Simulation summary

With GGA-PBE, we obtain for Cl₆CsLi₄Rb [C2/m] a mean distance from the Cl site to its first shell of neighbours of 2.538 Å.
With GGA-PBE, we obtain for Cl₈CsRb [Pc] a mean distance from the Cl site to its first shell of neighbours of 2.320 Å.